Computed values

Crystal, Case, Functional, Remark, Isotropic hyperfine interaction with the ²⁹Si nucleus [MHz], ²⁹Si dipolar hyperfine coupling T (A∥ = a_iso + 2T) [MHz]
Si, "Re at a substitutional site, charge 0, spin 1/2, about D2d symmetry, nucleus: Si with 4 Si at 2.35 to 2.36 Å, 3.86 Å from the atom with the most spin, mean of 8 alike", PBEsol on HSE06 geometries, another electronic state than HSE06's; not a gapped ground state in this method; the isotropic part lacks core polarization, -0.26, 0.20
beta-Si3N4, "interstitial Ta atom, charge +3, spin 1, about S6 symmetry, nucleus: Si with 4 N at 1.73 to 1.75 Å, 5.77 Å from the atom with the most spin, mean of 6 alike", DD-PBE0 on HSE06 geometries, the isotropic part lacks core polarization, -0.37, -0.10
3C-SiC, "Si-site vacancy adjacent to O on the C site, 3C polytype, charge 0, spin 1, about C3v symmetry, nucleus: Si with 4 C at 1.88 to 1.89 Å, 4.66 Å from the atom with the most spin, mean of 6 alike", DD-PBE0 on HSE06 geometries, the isotropic part lacks core polarization, -1.68, -0.45
zircon-type HfSiO4, "Si on the Hf site, charge +2, spin 1, about C1 symmetry, nucleus: Si with 5 O at 1.70 to 1.91 Å and 1 Si at 2.52 Å, part of the defect, 2.68 Å from the atom with the most spin", PBEsol on HSE06 geometries, "a lower, rearranged state exists; the isotropic part lacks core polarization", 1.85, -0.12